First-principles data

With r2SCAN+D3(BJ), we obtain for C₂₈H₂₀N₂O₂S₂ in P2₁/c (2 GPa) (remark: without LO-TO splitting) a highest-frequency Γ mode without LO–TO splitting of 3271 cm-1. With PET-MAD-S 1.6 (machine-learned potential), we obtain for Ga₄Al₃P₂As₅ in Imm2 (remark: without LO-TO splitting) a highest-frequency Γ mode without LO–TO splitting of 424 cm-1. With MEAM (force field), we obtain for MnNi₇ in I4/mmm (remark: without LO-TO splitting) a highest-frequency Γ mode without LO–TO splitting of 316 cm-1. With PET-MAD-S 1.6 (machine-learned potential), we obtain for Hf₁₀Ga₆N in P-31m (remark: without LO-TO splitting) a highest-frequency Γ mode without LO–TO splitting of 433 cm-1. Calculations on Co₃Zn₂Sn in P-3m1 with PET-OMat-S (machine-learned potential) (remark: without LO-TO splitting) yield a highest-frequency Γ mode without LO–TO splitting of 252 cm-1. Calculations on β-BaCu₂S₂ (ε_[110] = +0.75%, uniaxial) with GGA-PBEsol (remark: without LO-TO splitting) yield a highest-frequency Γ mode without LO–TO splitting of 297 cm-1. Calculations on Lu₆ZnAl₅ in Cmmm with PET-OMat-S (machine-learned potential) (remark: without LO-TO splitting) yield a highest-frequency Γ mode without LO–TO splitting of 261 cm-1. With PET-OMAD-S+D3(BJ) (machine-learned potential), we obtain for beta-BeO (biaxial ε∥ = -1%, (001) plane) (remark: without LO-TO splitting) a highest-frequency Γ mode without LO–TO splitting of 977 cm-1. As measured, unstrained BeO (bromellite, P63mc) has a highest zone-centre phonon of 1097 cm⁻¹ (Raman). With HSE06 hybrid DFT, we obtain for Mo2CrTaN4 in P-3m1 (remark: without LO-TO splitting) a highest-frequency Γ mode without LO–TO splitting of 635 cm-1. With SevenNet-0 (machine-learned potential), we obtain for Ga₂AlNP₂ in P3m1 (remark: without LO-TO splitting) a highest-frequency Γ mode without LO–TO splitting of 610 cm-1. Calculations on In7AlP8 in Amm2 with GGA-PBEsol (remark: without LO-TO splitting) yield a highest-frequency Γ mode without LO–TO splitting of 400 cm-1. With DFT-LDA, we obtain for VMnCoNi in Pmmm (remark: without LO-TO splitting) a highest-frequency Γ mode without LO–TO splitting of 306 cm-1. Calculations on Sr4BaO5 in I4/m with r2SCAN meta-GGA (remark: without LO-TO splitting) yield a highest-frequency Γ mode without LO–TO splitting of 362 cm-1. Calculations on MgHgBeS₃ in P3m1 with PET-MAD-S 1.6+D3(BJ) (machine-learned potential) (remark: without LO-TO splitting) yield a highest-frequency Γ mode without LO–TO splitting of 638 cm-1. With MACE-MPA-0 (machine-learned potential), we obtain for TiMnAg₆ in P4/mmm (remark: without LO-TO splitting) a highest-frequency Γ mode without LO–TO splitting of 167 cm-1. Calculations on Ag5Cu2 in I4/mmm with EAM (force field) (remark: without LO-TO splitting) yield a highest-frequency Γ mode without LO–TO splitting of 213 cm-1. Calculations on Zn₄MnSe₄Te in I-4 with GGA-PBEsol (remark: without LO-TO splitting) yield a highest-frequency Γ mode without LO–TO splitting of 227 cm-1. With HSE06 hybrid DFT, we obtain for Nb₅Cd in Cmmm (remark: without LO-TO splitting) a highest-frequency Γ mode without LO–TO splitting of 247 cm-1. Calculations on Ag15P4S16Cl3 in I-43d (-1.5% biaxial strain in the (110) plane) with GGA-PBEsol (remark: without LO-TO splitting) yield a highest-frequency Γ mode without LO–TO splitting of 536 cm-1. With r2SCAN meta-GGA, we obtain for PdTe in Fm-3m (+1.5% biaxial strain in the (001) plane) (remark: without LO-TO splitting) a highest-frequency Γ mode without LO–TO splitting of 147 cm-1. With GGA-PBEsol, we obtain for CoAl₄Ni₂Cu in P4mm (remark: without LO-TO splitting) a highest-frequency Γ mode without LO–TO splitting of 389 cm-1. With PET-OMat-S (machine-learned potential), we obtain for LaCoSn₆ in P4/mmm (remark: without LO-TO splitting) a highest-frequency Γ mode without LO–TO splitting of 152 cm-1. With GGA-PBEsol, we obtain for TlNa4Cl5 in Immm (remark: without LO-TO splitting) a highest-frequency Γ mode without LO–TO splitting of 221 cm-1. Calculations on CaSnSb₂O₈ in Cmmm with MACE-MPA-0 (machine-learned potential) (remark: without LO-TO splitting) yield a highest-frequency Γ mode without LO–TO splitting of 728 cm-1. Calculations on WCu₂Co in R-3m with PET-OMat-S (machine-learned potential) (remark: without LO-TO splitting) yield a highest-frequency Γ mode without LO–TO splitting of 256 cm-1. Calculations on Pb₄Sn₃S₇ in R3m with SevenNet-0 (machine-learned potential) (remark: without LO-TO splitting) yield a highest-frequency Γ mode without LO–TO splitting of 231 cm-1. With HSE12s, we obtain for CaNiO₃ in Pm-3m (remark: without LO-TO splitting) a highest-frequency Γ mode without LO–TO splitting of 590 cm-1. Calculations on Ba2CdF6 in I4/mmm with SevenNet-0 (machine-learned potential) (remark: without LO-TO splitting) yield a highest-frequency Γ mode without LO–TO splitting of 402 cm-1. Calculations on C₆H₁₅Cl₃CuN₂O in Pna2₁ (1.5 GPa) with CHGNet 0.3.0+D3(BJ) (machine-learned potential) (remark: without LO-TO splitting) yield a highest-frequency Γ mode without LO–TO splitting of 3254 cm-1. Calculations on Nb3PbO6 in P6322 with MACE-MPA-0 (machine-learned potential) (remark: without LO-TO splitting) yield a highest-frequency Γ mode without LO–TO splitting of 570 cm-1. Calculations on ZnTeSe4 in P2/c with PET-OMAD-S (machine-learned potential) (remark: without LO-TO splitting) yield a highest-frequency Γ mode without LO–TO splitting of 262 cm-1. With PET-OMat-S (machine-learned potential), we obtain for Cu2Ni2Al5Si3 in Fmm2 (remark: without LO-TO splitting) a highest-frequency Γ mode without LO–TO splitting of 358 cm-1.